- Ac₂NpRb₂S₆ (C2/m, No. 12): r2SCAN+rVV10 mean Bader charge (Rb) 0.82 e, mean Bader charge (Ac) 2.06 e, mean Bader charge (Np) 2.07 e, mean Bader charge (S) -1.31 e
- CoCuGa₂Rh₄ (P4/mmm, No. 123): r²SCAN mean Bader basin volume (Co) 10.1 Å³, mean Bader basin volume (Rh) 15.7 Å³, mean Bader basin volume (Cu) 10.4 Å³, mean Bader basin volume (Ga) 10.8 Å³